{"formula": "MoVB3", "sg": "C2/m", "case": "2/2 superlattice", "xc": "r2SCAN", "average nearest-neighbor distance around V (CN = 7) [Å]": 2.290, "average nearest-neighbor distance around Mo (CN = 7) [Å]": 2.320}